Simulation summary

Ni<sub>2</sub>AgGe (space group P4/mmm) by N12 (remark: doubtful: it relaxed to a cell whose proportions differ from the given one's by over 8%) => min. optical phonon freq. at Γ (imag. as negative) -31.31 1/cm
ordered Hg<sub>0.25</sub>Zn<sub>0.75</sub>Te (space group R3m) by r²SCAN => min. optical phonon freq. at Γ (imag. as negative) 22.45 1/cm